gaseous AsI2, name: arsenic diiodide; ωB97M-V without VV10//ωB97X-D3(BJ); magnitude of the dipole moment: 0.88 D